Q: What does HSE06-D3(BJ)//r²SCAN+rVV10 give for the reaction O-Ni(acac)* + H2O + H2O → O-Ni(OH)* + Hacac + H2O (co-reactant's ligand exchange; following O-H* + Ni(acac)2 → O-Ni(acac)* + Hacac; the grafted Ni is bonded to one O and one OH of the surface) on hydroxylated α-cristobalite SiO₂(101) with 4.9 single silanols per nm² (A = 1.63 nm² per surface cell) (remark: r2SCAN+rVV10 missed its lab check on barriers; no saddle was found)?
A: The activation barrier from the adsorbed state is 2.63 eV.

Q: What does HSE06-D3(BJ)//r²SCAN+rVV10 give for the reaction F* + H* → HF(g) (recombinative desorption) at the two atoms of one dimer (Ge-F and Ge-H) on otherwise clean Ge(001)-2×1 (2.56 nm² cell) (remark: r2SCAN+rVV10 missed its lab check on barriers)?
A: The activation energy is 1.73 eV and the reverse barrier from the adsorbed products is 0.54 eV.

Q: What does HSE06-D3(BJ)//r²SCAN+rVV10 with a ωB97M-V cluster correction give for the reaction N-H* + InEt3 → N-InEt2* + C2H6 (first ligand exchange) on β-Si₃N₄(0001) with respective NH₂ and NH surface densities of 6.0 and 6.0 nm⁻² (in-plane supercell area of 1.50 nm²) (remark: r2SCAN+rVV10 missed its lab check on barriers)?
A: The E_a (from the adsorbed state) is 1.51 eV, the ΔE_TS (vs. separated reactants) is 0.20 eV, the reverse barrier from the adsorbed products is 1.54 eV and the overall barrier E_b (biggest climb from any state to a downstream state, up to and including desorption) is 1.51 eV.

Q: What does rev-vdW-DF2//r²SCAN+rVV10 give for the etch step (*Si)(*SiH)2Si• + SF4(g) → (*Si)(*SiH)2SiF + SF3(g) (the dangling bond taking F from SF4) on Si(110), with one H on each top Si atom (1.25 nm² cell) (remark: r2SCAN+rVV10 missed its lab check on barriers; semilocal DFT tends to lower or remove radicals' barriers)?
A: The energy barrier from the adsorbed reactants to the transition state is 0.29 eV, the ΔE_TS vs. isolated reactants is -0.16 eV, the reverse barrier from the adsorbed products is 1.78 eV and the max(E_later − E_earlier) over all pairs of states on the reaction pathway, desorption included is 0.29 eV.

Task: estimate the RPBE//r²SCAN+rVV10 result for the ligand transfer F* + AlCl(CH3)2 → CH3* + AlFCl(CH3), which hands CH3 to a top Al atom (originally bonded to 2 O and 2 F; already with 1 CH3 in place of as many F) on α-Al₂O₃(0001) slab with a fluorinated surface holding 10.2 F per nm² (surface area of 1.37 nm² per cell) (remark: r2SCAN+rVV10 missed its lab check on barriers; a higher saddle may lie on the way; a lower path may exist; the saddle may be that of another motion; the starting surface has a lower form).
Answer: intrinsic activation energy (relative to the adsorbed reactant) 2.12 eV, ΔE_TS (relative to the separated reactants) 1.47 eV and reverse barrier from the adsorbed products 0.44 eV

Task: estimate the r²SCAN+rVV10 result for the etch step (*Ge)2(*GeH)Si(OH) + H2O(g) → (*Ge)(*GeH)Si(OH)2 + *GeH (H2O breaking the Si-Ge back bond) on Si0.5Ge0.5(100), with OH on each dimer's Si and H on its Ge, on alternate sides of the row (at the Si that starts bonded to O at 1.66, Ge at 2.38, Ge at 2.39 and Ge at 2.46 Å, whose 2.39 Å bond breaks, 1.22 nm² cell) (remark: this method missed its lab check on barriers; one random arrangement of the alloy).
Answer: energy barrier from the adsorbed reactants to the transition state 1.48 eV, ΔE_TS vs. isolated reactants 0.81 eV and reverse activation energy 1.30 eV